Simulation summary

| formula | system | functional | remark | result |
|---|---|---|---|---|
| amorphous In-Ga-Zn-O (In:Ga:Zn = 3:2:1) | O atom (bonded to 1 In and 2 Ga; 2.44 Å from the defect) at an O vacancy (charge +2; the missing O was bonded to 1 In, 2 Ga and 1 Zn; nearest metals In at 2.3 Å, Zn at 2.4 Å, Ga at 2.6 Å, Ga at 2.7 Å and Ga at 3.1 Å) | LAK on r2SCAN geometries | such values missed their lab check; a learned potential made the glass | C_Q(¹⁷O) 4.52 MHz |
| amorphous In-Zn mixed oxide with a molar In-to-Zn ratio of 2:1 | O atom (bonded to 4 In; 3.36 Å from the defect) at an O vacancy (charge +2; the missing O was bonded to 3 In; nearest metals In at 2.3 Å, In at 2.7 Å, In at 2.8 Å, Zn at 2.9 Å and Zn at 3.0 Å) | HSE06 on r2SCAN geometries | such values missed their lab check; a learned potential made the glass; includes a lasting rearrangement of the glass | C_Q(¹⁷O) 3.09 MHz |
| amorphous In-Zn mixed oxide with a molar In-to-Zn ratio of 1:3 | O atom (bonded to 4 Zn; 3.16 Å from the defect) at an O vacancy with one H 4.1 Å away (charge -1; as H on metal; the missing O was bonded to 1 In and 3 Zn; the metals nearest to the vacant site are In at 1.4 Å, Zn at 1.8 Å, Zn at 2.1 Å, Zn at 2.7 Å and Zn at 3.3 Å) | DFT-r2SCAN | such values missed their lab check; a learned potential made the glass; it may ionize in a larger cell; metals trap two of the electrons, and in HSE06 such forms are almost never as stable as charge +1 | C_Q(¹⁷O) 1.81 MHz; EFG asymmetry parameter η 0.69 |
| amorphous In-Ga-Zn-O (In:Ga:Zn = 2:3:1) | O atom (bonded to 1 In, 1 Ga and 1 Zn; 3.71 Å from the defect) at an O vacancy (charge +2; the missing O was bonded to 1 In and 2 Ga; nearest metals In at 1.9 Å, Ga at 2.5 Å, Ga at 2.6 Å, Ga at 3.0 Å and Ga at 3.3 Å) | HSE06 on r2SCAN geometries | such values missed their lab check; a learned potential made the glass | C_Q(¹⁷O) 4.37 MHz |
| amorphous In-Ga-Zn-O (In:Ga:Zn = 10:1:1) | O atom (bonded to 2 In and 1 Ga at 1.81 to 2.11 Å) (the higher in coupling of 2 such), defect-free, quenched sample 5 | HSE06 on r2SCAN geometries | such values missed their lab check; a learned potential made the glass | C_Q(¹⁷O) 5.35 MHz |
| amorphous Ga-Zn mixed oxide with a molar Ga-to-Zn ratio of 2:1 | O atom (bonded to 3 Ga; 2.47 Å from the defect) at interstitial H (charge -1; as H on metal; nearest metals Ga at 1.6 Å, Zn at 1.8 Å, Ga at 2.9 Å, Ga at 3.2 Å and Zn at 3.2 Å) | DFT-r2SCAN | such values missed their lab check; a learned potential made the glass; usually not the lowest form at this charge | C_Q(¹⁷O) -4.54 MHz; EFG asymmetry parameter η 0.72 |
| amorphous Ga-Zn mixed oxide with a molar Ga-to-Zn ratio of 5:1 | O atom (bonded to 2 Ga and 1 Zn at 1.82 to 2.07 Å), defect-free, quenched sample 6 | DFT-r2SCAN | such values missed their lab check; a learned potential made the glass | C_Q(¹⁷O) -7.02 MHz; EFG asymmetry parameter η 0.55 |
| amorphous In-Ga-Zn-O (In:Ga:Zn = 1:4:1) | O atom (bonded to 1 In, 2 Ga and 1 Zn at 1.82 to 2.52 Å), defect-free, quenched sample 4 | DFT-r2SCAN | such values missed their lab check; a learned potential made the glass; the sign means little, as η is near 1 | C_Q(¹⁷O) 4.24 MHz; EFG asymmetry parameter η 0.92 |
| amorphous Ga-Zn mixed oxide with a molar Ga-to-Zn ratio of 1:1 | O atom (bonded to 1 Ga and 3 Zn; 3.28 Å from the defect) at an O vacancy holding one H (charge +1; as H on metal; the missing O was bonded to 1 Ga and 2 Zn; nearest metals Zn at 1.7 Å, Zn at 2.0 Å, Ga at 2.9 Å, Ga at 3.0 Å and Ga at 3.4 Å) | HSE06 on r2SCAN geometries | such values missed their lab check; a learned potential made the glass | C_Q(¹⁷O) -3.38 MHz |
| low-density amorphous InGaZnO4 (5.24 g/cm³) | O atom (bonded to 1 In, 2 Ga and 1 Zn; 2.99 Å from the defect) at interstitial H (charge +1; as a hydroxyl; nearest metals Ga at 2.4 Å, Ga at 2.6 Å, In at 2.8 Å, In at 3.1 Å and Zn at 3.3 Å) | HSE06 on r2SCAN geometries | such values missed their lab check; a learned potential made the glass; includes a lasting rearrangement of the glass | C_Q(¹⁷O) -2.23 MHz |
| amorphous In-Zn mixed oxide with a molar In-to-Zn ratio of 1:1 | O atom (bonded to 2 In and 1 Zn; 3.12 Å from the defect) at an O vacancy with one H 3.4 Å away (charge -1; as H on metal; the missing O was bonded to 3 In and 1 Zn; the metals nearest to the vacant site are Zn at 1.6 Å, In at 1.9 Å, In at 1.9 Å, In at 2.8 Å and In at 3.4 Å) | LAK on r2SCAN geometries | such values missed their lab check; a learned potential made the glass; it may ionize in a larger cell; metals trap two of the electrons, and in HSE06 such forms are almost never as stable as charge +1 | C_Q(¹⁷O) -5.64 MHz |
| amorphous In-Ga-Zn-O (In:Ga:Zn = 1:3:6) | O atom (bonded to 1 Ga and 3 Zn; 2.67 Å from the defect) at an O vacancy (charge 0; the missing O was bonded to 4 Zn; nearest metals Zn at 1.6 Å, Zn at 1.8 Å, Zn at 1.8 Å, Zn at 2.9 Å and Zn at 3.1 Å) | HSE06 on r2SCAN geometries | such values missed their lab check; a learned potential made the glass | C_Q(¹⁷O) -3.08 MHz |
| In2O3 in the amorphous state | O atom (bonded to 3 In at 2.05 to 2.17 Å), defect-free, quenched sample 5 | HSE06 on r2SCAN geometries | such values missed their lab check; a learned potential made the glass | C_Q(¹⁷O) 5.64 MHz |
| amorphous In-Ga oxide (In:Ga = 1:5) | O atom (of a hydroxyl; neighbours Ga at 1.98 Å (which has 5 O), In at 2.11 Å (4 O); H at 0.984 Å; 0.98 Å from the defect) at interstitial H (charge -1; as a hydroxyl; nearest metals Ga at 2.4 Å, In at 2.6 Å, Ga at 2.6 Å, Ga at 2.9 Å and In at 3.2 Å) | DFT-r2SCAN | such values missed their lab check; a learned potential made the glass; metals trap two of the electrons, and in HSE06 such forms are almost never as stable as charge +1; includes a lasting rearrangement of the glass; the sign means little, as η is near 1 | C_Q(¹⁷O) -5.31 MHz; EFG asymmetry parameter η 0.96 |
| amorphous In-Ga-Zn-O (In:Ga:Zn = 5:1:6) | O atom (bonded to 1 In and 2 Zn; to 1 In, 1 Ga and 2 Zn without the defect; 3.86 Å from the defect) at interstitial H (charge +1; as a hydroxyl; nearest metals In at 2.6 Å, Zn at 2.7 Å, In at 2.8 Å, In at 2.8 Å and Ga at 2.9 Å) | LAK on r2SCAN geometries | such values missed their lab check; a learned potential made the glass | C_Q(¹⁷O) 4.98 MHz |
| amorphous In-Ga-Zn oxide (In:Ga:Zn = 2:1:1) | O atom (bonded to 1 In and 2 Ga; 2.80 Å from the defect) at an O vacancy with one H 3.1 Å away (charge -1; as H on metal; the missing O was bonded to 1 Ga and 2 Zn; the metals nearest to the vacant site are Zn at 1.6 Å, Ga at 1.6 Å, Zn at 2.2 Å, Zn at 2.6 Å and In at 3.3 Å) | HSE06 on r2SCAN geometries | such values missed their lab check; a learned potential made the glass; the structure isn't a minimum in HSE06; it may ionize in a larger cell; metals trap two of the electrons, and in HSE06 such forms are almost never as stable as charge +1 | C_Q(¹⁷O) 5.53 MHz |